Simulation summary

Compound	Symmetry	System	Method	Remark	Result
free-standing (0001) film of 5 cation layers cut from layered hexagonal (P63/mmc) AlN	-	indices defined for lattice constants 3.3, 3.3, 4.1 Å, nothing adsorbed	one-shot HSE06 on r2SCAN+rVV10 orbitals and geometries	this method missed its lab check; the k-mesh can miss a band edge	IE from the bulk valence band edge (two-face mean) 5.58 eV
V_O with added N near the a-Al2O3/a-InGa3Zn2O8 interface	-	0.4 Å into the a-Al2O3 from interface 2	TASK	one site in one model; includes a wider rearrangement of the stack; the same calculation in HSE06 missed its lab check	Fermi level above the amorphous InGa3Zn2O8 VBM at which charge states +3 and +2 have equal formation energy 1.10 eV; Fermi level above the amorphous InGa3Zn2O8 VBM at which charge states +2 and +1 have equal formation energy 1.31 eV; Fermi level above the amorphous InGa3Zn2O8 VBM at which charge states +1 and -1 have equal formation energy 1.64 eV
isolated slab with 6 metal-atom layers built from bulk P42/nmc Hf0.5Zr0.5O2 in the (110) orientation	-	3.6 x 3.6 x 5.2 Å reference cell for hkl, interleaved Hf and Zr planes, top and bottom surfaces each with 2 NH3 adsorbed per 26 Å² cell	r2SCAN+rVV10	not checked against measurements	energy of the uncleaved crystal above the bulk monoclinic phase (space group P21/c) 94.9 meV per cation
amorphous InGaZnO4 (cooled at 3 K/ps)	-	O atom (bonded to 2 In and 3 Zn; to 2 In and 2 Zn without the defect; 2.48 Å from the defect) at an O vacancy holding one H (charge +1; as H on metal; the missing O was bonded to 1 In, 1 Ga and 2 Zn; nearest metals Zn at 1.7 Å, Zn at 1.8 Å, Ga at 2.1 Å, In at 3.0 Å and Zn at 3.2 Å)	DFT (r2SCAN)	not checked against measurements; a learned potential made the glass; includes a lasting rearrangement of the glass; without the cell's charged background, about 0.2 eV higher per unit of positive charge; with the core hole its sign may differ	initial-state O 1s core-level shift (CLS) from the mean O binding energy in the defect-free film 0.10 eV; O 1s binding energy shift without final-state effects, relative to the same atom in the absence of the defect 0.22 eV
3R-MoS2	R3m	Ge on S's site, on the 3a site with 3 Mo neighbours at a mean 2.40 Å, with the pure elements as reservoirs	hybrid DFT (HSE06)	not checked against measurements	formation energy for EF in the middle of the band gap 2.77 eV; lowest-formation-energy charge state at midgap -1 e; E_f(q = -1, EF = E_VBM) 3.44 eV; E_f(q = -2, EF = E_VBM) 4.30 eV
O dangling bond (backed by one Si) near the interface of SiO2 on Si(001)	-	3.8 Å into the amorphous SiO2 from interface 1, total charge 0, reaction: O-H + H′2 → O-H′ + HH′	hybrid DFT (HSE06)	one path at one site in one model; this method missed its lab check	energy of the transition state with respect to a lone neutral passivated site and a free H2 molecule 2.93 eV; FS energy vs. lone neutral passivated center and H2(g) 0.04 eV
gas-phase ion-pair formation e⁻ + PtHMe3 → PtMe3⁺ + H⁻ + e⁻	-	-	CCSD(T)//ωB97X-D3(BJ)	not checked against measurements	0 K thermochemical limit for the reaction 8.17 eV
amorphous Ga2O3 (a-Ga2O3)	-	Ga atom (neighbours O at 1.81, 1.83, 1.90 and 1.90 Å; nearest metal Ga at 3.02 Å; 4.14 Å from the defect) at interstitial H (charge 0; as H on metal; nearest metals Ga at 1.8 Å, Ga at 1.9 Å, Ga at 2.4 Å, Ga at 2.9 Å and Ga at 3.0 Å)	DFT (r2SCAN)	a learned potential made the glass; the structure isn't a minimum in HSE06; this form is never the stable one in HSE06	s contribution to the local spin moment in the PAW sphere 0.002 electrons; p-orbital spin population in the atom's PAW sphere 0.003 electrons; l = 2 spin population in the atom's PAW augmentation sphere 0.002 electrons
α-AlF3 (11-20)	-	reaction Al* + 3 F* + 3 Hacac(g) → Al vacancy + Al(acac)3(g) + 3 HF(g) at a top Al atom (originally bonded to 5 F), lateral cell area of 1.39 nm²	rev-vdW-DF2//r2SCAN+rVV10	r2SCAN+rVV10 missed its lab check on which materials etch	overall reaction energy, normalised to the number of atoms removed 2.62 eV
NH on Rh(111)	-	simulation cell of 1.01 nm² in the surface plane	r2SCAN+rVV10//rev-vdW-DF2	the slab's lower magnetic state isn't used	E_form per adsorbate (mean, 15.9 nm⁻², reference states NH3(g), H2(g)) 0.84 eV
isolated neutral Ni–Au atom pair	-	for the lowest-energy unrestricted determinant found	scalar-relativistic r2SCAN	-	net number of unpaired spins at a separation of 0.8 Å 1; net number of unpaired spins at a separation of 0.9 Å 1; net number of unpaired spins at a separation of 1 Å 1; net number of unpaired spins at a separation of 1.1 Å 1; net number of unpaired spins at a separation of 1.2 Å 1; net number of unpaired spins at a separation of 1.3 Å 1
polar orthorhombic (Pca21) Hf0.5Zr0.5O2 with Y on 6.25% of the cation sites and compensating vacancies on 1.56% of the O sites	-	(001) film at +1% biaxial strain, one quasi-random Hf15Zr15Y2O63 cell	r2SCAN+rVV10	-	effective number of nearest neighbors of O 3.4; mean O bond length 2.147 Å
TiN(100) (clean surface)	-	reaction InMe3 → C3H8In* + H* (by C-H scission, with the H going to the surface's N; InMe3 = trimethylindium), surface cell area 1.16 nm², p = 10 Pa	transition-state theory on optB88-vdW//r2SCAN+rVV10	r2SCAN+rVV10 missed its lab check on sticking probabilities; the product can fall back, so it assumes a further step that takes 1 s; with estimated vibrations	log10(r_net / s⁻¹) per site at 150 °C, competing reactions neglected -15.1; log10(r_net / s⁻¹) per site at 250 °C, competing reactions neglected -14.7; log10(r_net / s⁻¹) per site at 350 °C, competing reactions neglected -14.6; log10(r_net / s⁻¹) per site at 450 °C, competing reactions neglected -14.5
Rh2Si	Pnma	(012) surface, outer planes as cut: Si/Si/Rh/Rh at depths of 0.0/0.2/0.4/0.5 Å, axes: 5.5 × 3.9 × 7.4 Å	RPBE//rev-vdW-DF2	not checked against measurements	work function 4.64 eV
gaseous Ir(OH)2	-	name: dihydroxoiridium	r2SCAN-D4//ωB97X-D3(BJ)	not checked against measurements	E(neutral) − E(anion) at the anion's equilibrium geometry 1.97 eV
P adatom on Ru(0001)	-	-	optB88-vdW//rev-vdW-DF2	the same calculation in rev-vdW-DF2 missed its lab check	E_f (vs. PH3(g), H2(g)) -2.18 eV
N at the (221)[1-10] Σ9 STGB of fcc Cu	-	interstitial solute, areal density 5.21 nm⁻²	LAK + Landauer transport	the same calculation in r2SCAN missed its lab check on pure metals' clean boundaries	solute-induced increase in specific grain boundary resistance 0.55 fΩ m²; resistance-area product 0.804 fΩ m²; mean electron reflection probability 47.8 %; area-normalised Landauer conductance, G/A 0.5943 ×10¹⁵ S/m²
amorphous In-Ga-Zn oxide (In:Ga:Zn = 4:1:1)	-	O atom (bonded to 1 In, 1 Ga and 2 Zn; 2.88 Å from the defect) at interstitial H (charge -1; as H on metal; nearest metals Zn at 1.7 Å, Ga at 1.7 Å, Zn at 2.3 Å, Zn at 2.7 Å and Ga at 3.1 Å)	DFT (r2SCAN)	not checked against measurements; a learned potential made the glass; usually not the lowest form at this charge; without the cell's charged background, about 0.2 eV higher per unit of positive charge; with the core hole its sign may differ	initial-state O 1s core-level shift (CLS) from the mean O binding energy in the defect-free film 0.29 eV; O 1s binding energy shift without final-state effects, relative to the same atom in the absence of the defect 0.00 eV
hydroxyl-terminated α-Al2O3(0001), 15.3 bridging OH per nm²	-	reaction O-H* + SiH4 → O-SiH3* + H2 (first ligand exchange), 1.37 nm² slab cell	transition-state theory on HSE06-D3(BJ)//r2SCAN+rVV10	r2SCAN+rVV10 missed its lab check on barriers	log₁₀ of the rate of crossing the barrier from the gas, per free site, in s⁻¹, at p = 1 Torr and T = 100 °C -13.6; log₁₀ of the rate of crossing the barrier from the gas, per free site, in s⁻¹, at p = 1 Torr and T = 200 °C -10.2; log₁₀ of the rate of crossing the barrier from the gas, per free site, in s⁻¹, at p = 1 Torr and T = 300 °C -8.1; log₁₀ of the rate of crossing the barrier from the gas, per free site, in s⁻¹, at p = 1 Torr and T = 400 °C -6.5; log₁₀ of the first-order rate constant for reaction from the adsorbed state, in s⁻¹, at 100 °C -8.5; log₁₀ of the first-order rate constant for reaction from the adsorbed state, in s⁻¹, at 200 °C -4.4
isolated neutral F–Mg atom pair	-	lowest electronic state found, classical scattering, repulsive part of the potential, vs. center-of-mass energy	scalar-relativistic LDA	not checked against measurements	elastic momentum-transfer cross section Qm at 100 eV 2.06 Å²; elastic momentum-transfer cross section Qm at 300 eV 1.01 Å²; elastic momentum-transfer cross section Qm at 1000 eV 0.428 Å²; elastic momentum-transfer cross section Qm at 3000 eV 0.168 Å²
HfO2(001) (monoclinic, fluorinated, bridging F: 7.6 nm⁻²)	-	surface O atom (bonded to 2 Hf, and to Si of the adsorbate; level with the adsorbate-free surface's top heavy atom) beside reacted SiMe3Cl (split into C3H9Si (on O) and Cl (on Hf)), coverage = 0.95/nm2	PBEsol ΔSCF on r2SCAN+rVV10 geometries	its lab check passed, but had no case like this; one of several forms of this termination; the surface is metastable, as it has a lower form; other products may be lower	O 1s core-level binding energy (CLBE, from the surface's pre-adsorption vacuum level, aligned to one measured peak) 537.07 eV; oxygen 1s core-electron binding energy shift (ΔCEBE) from the same level in the substrate 0.55 eV
bare W(100) slab	-	one impact of a neutral 25 eV He atom, incident along the normal, on a line that passes 0.42 Å from W at the top and 1.76 Å from W 1.5 Å below the top, slab at 0 K	r2SCAN molecular dynamics	one trajectory, not a mean	final kinetic energy Ek of the atoms left behind after a 93 fs simulation 0.52 eV; change in potential energy ΔU at the end of the trajectory, t = 93 fs 1.01 eV; time-integrated power lost through damping to the surrounding solid at the end of the 93 fs trajectory 0.02 eV
amorphous indium gallium zinc oxide (In:Ga:Zn = 2:2:1 in atomic ratio) with interstitial hydrogen	-	-	DD-PBE0 + transition-state theory with r2SCAN prefactors	a learned potential made the glass; the activation energy is too high, to judge by measurements	sample-to-sample σ of the diffusion activation energy Ea(D), charge +1, temperature range 100–400 °C 0.09 eV
adsorbed C2H6 on the distorted bare c-TaN(100) surface	-	molecular adsorption, coverage 0.65 nm⁻²	r2SCAN+rVV10	the thin slab distorts; the surface is metastable, as it has a lower form	net QTAIM charge of the adsorbate -0.03 e; Φ(with adsorbate) − Φ(without adsorbate) -0.19 eV